First-principles data

r2SCAN+rVV10 run on Bi2Te3(0001) on SiGe(110) finished: work of separation = 0.716 J/m², shortest distance across = 2.53 Å, interface dipole = 0.303 eV